First-principles data

Task: estimate the DFT-r2SCAN result for Zn at the Σ11 (113)[1-10] symmetric tilt grain boundary in bcc Mo (1.01 solute atoms per nm²) (remark: this method missed its lab check).
Answer: segregation energy from its most stable site in bulk Mo (negative if bound) (most stable site) -0.72 eV